Task: estimate the PBEsol result for LiZn2InSe4 (I-42m) (remark: without LO-TO splitting).
Answer: highest-frequency Γ mode without LO–TO splitting 387 cm⁻¹

Task: estimate the r²SCAN result for Ba4SrO5 (I4/m) (remark: without LO-TO splitting).
Answer: highest-frequency Γ mode without LO–TO splitting 309 cm⁻¹